Calculated properties

r2SCAN meta-GGA gives B4 Ir3 Zr1 (10-10) (space group P63/m) (terminated by Ir over ZrIr and, on the other side, terminated by Ir over B) a mean surface energy of 2.11 J/m² and a mean tensile surface stress averaged over directions of 3.3 N/m.

r2SCAN meta-GGA gives gamma-orthorhombic boron (010) (terminated by B (out of 3 B) over 2 B (out of 3 B), 2 B, 2 B, 2 B, 2 B, 3 B, 3 B and 2 B) an outer atoms move out from slab middle (B) of -0.14 Å.

r2SCAN meta-GGA gives orthorhombic bilayer lanthanum nickelate (100) (space group Cmcm) (terminated by O over La) a surface energy of 0.99 J/m².

HSE06 hybrid DFT gives CoAsO4 (space group C2/m) a calculated layer band gap of 4.43 eV.